Simulation summary

GFN1-xTB (tight binding) predicts that Si₂GeSn in No. 187 ((0001) in-plane biaxial strain of -1.2%) has a mean atomic volume of 24 Å^3/atom.
revPBE+D3(BJ) predicts that AuIn intermetallic in No. 123 has a mean atomic volume of 20 Å^3/atom.
PET-OMat-S (machine-learned potential) predicts that NaAuBr₂ (sodium gold bromide) in No. 166 has a mean atomic volume of 26 Å^3/atom.
MACE-MPA-0 (machine-learned potential) gives Mn₂AlSb₃ (manganese aluminum antimonide) in No. 187 (under an applied pressure of 9 GPa) a mean atomic volume of 18 Å^3/atom.
WC gives GeTiO₃ in No. 148 (remark: doubtful: it relaxed to a cell whose proportions differ from the given one's by over 8%) a mean atomic volume of 14 Å^3/atom.
PET-MAD-S 1.6 (machine-learned potential) predicts that YTaC2 in R-3m has a mean atomic volume of 13 Å^3/atom.
MACE-MPA-0+D3(BJ) (machine-learned potential) predicts that In₂GaAlS₆ (indium gallium aluminum sulfide) in No. 187 (under an applied pressure of 4 GPa) has a mean atomic volume of 20 Å^3/atom.
DFT-LDA gives CoNiGe₂ (cobalt nickel germanide) in No. 26 (-0.5% strain applied along the [010] axis) a mean atomic volume of 13 Å^3/atom.
r²SCAN predicts that PbCs₂GeCl₆ in No. 225 has a mean atomic volume of 33 Å^3/atom.
MACE-MPA-0 (machine-learned potential) predicts that half-Heusler CoMnSb in No. 216 has a mean atomic volume of 18 Å^3/atom.
GGA-PBEsol gives HfSi₅C₅Sn in No. 156 (under an applied pressure of 15 GPa) a mean atomic volume of 12 Å^3/atom.
GGA-PBEsol gives Ta2Se8I in I422 (+0.8% biaxial strain in the (001) plane) a mean atomic volume of 27 Å^3/atom.